Simulation summary

formula  symmetry  system  functional  softest optical mode frequency at q = 0 (negative if unstable) [cm⁻¹]
Zn$_3$SeTe$_2$  #156  -  DFT (PBE)  38.89
cubic barium titanium oxide  -  +2% biaxial strain parallel to (001), zero out-of-plane strain  DFT (PBE)  -320.1
ordered NiGe$_{0.5}$Si$_{0.5}$  #26  -  SevenNet-0 (machine-learned potential)  89.68
TiCu$_2$Al  #123  -  DFT-LDA  134.3
LuInSn  Imma  -  PET-OMAD-S (machine-learned potential)  -56.04
In$_2$GaPAs$_2$  #44  -  DFT-LDA  54.24
Ti2CuAl  Pmmm  -  PET-OMat-S (machine-learned potential)  153.0
tungstic oxide  #221  (110) biaxial strain, ε = +1%  CHGNet 0.3.0 (machine-learned potential)  -214.8
B$_2$NP  #160  +1.6% biaxial strain parallel to (11$\bar{2}$0), zero out-of-plane strain  PET-MAD-S 1.6 (machine-learned potential)  312.0
SrPbTi$_2$O$_6$  #107  -  SevenNet-0 (machine-learned potential)  76.57
Mg2InAlO5  P63/mmc  -  MACE-MPA-0 (machine-learned potential)  45.02
Ta2AsP  Imm2  +4.5% uniaxial strain along [010], other dimensions held  DFT (PBE)  122.1